Ta(N(CH3)2)4(NH3) adsorbed on N-terminated ε-TaN(10-11) by rev-vdW-DF2 (remark: some starts fell apart, so it may be short-lived) → d_min(Ta–N), adsorbate Ta to surface N 2.11 Å, shortest Ta(adsorbate)–Ta(surface) bond length 3.04 Å, d_min(N–Ta), adsorbate N to surface Ta 2.27 Å, d_min(C–Ta), adsorbate C to surface Ta 2.79 Å, d_min(H–Ta), adsorbate H to surface Ta 2.17 Å, longest Ta–N bond in the adsorbed species 2.36 Å